DFT results

compound & symmetry & system & theory & result \\
\hline
B20 RuGe & P213 & -1% uniaxial strain along [111] & DFT (r2SCAN) & volume 14.2 Å³/atom \\
ordered Ba$_{0.5}$Sr$_{0.5}$Cd$_{2}$ZnAg & Amm2 & - & DFT (r2SCAN) & density of states within about 0.4 eV of the Fermi level 0.542 states/eV per atom; shear modulus (Hill average) 15.37 GPa; Young's modulus (Hill average) 41.60 GPa; highest zone-centre vibration of the computed cell 170.8 cm⁻¹; energy of mixing from BaCd2AgZn and SrCd2AgZn in the I4mm structure 1.553 meV/atom; Poisson's ratio (Hill average) 0.353 \\